Simulation summary

compound; space group; system; theory; remark; energy difference ΔE with respect to the P-6m2 ordered configuration [meV atom⁻¹]
trigonal ordered NiSe0.25Te0.75; No. 164; P-3m1 ordering, 50% unlike pairs; optB86b-vdW; doubtful: it includes the strain energy of another functional's geometry; -0.611
orthorhombic AgCo; No. 43; -; SCAN; doubtful: it includes the strain energy of another functional's geometry; -84.80
Mo2SSe3; P3m1; -; DFT (LDA); doubtful: it includes the strain energy of another functional's geometry; -2.093
LiPb; Fdd2; -; PET-MAD-S 1.6 (machine-learned potential); -; 16.40
orthorhombic CuNi; No. 51; -; RPBE; -; 31.54
Ni4AlAs3; P-3m1; P-3m1 order with 25% unlike pairs; DFT-PBE; doubtful: it includes the strain energy of another functional's geometry; -0.339
trigonal WSSe; No. 156; -; vdW-DF-C09; doubtful: it includes the strain energy of another functional's geometry; -1.433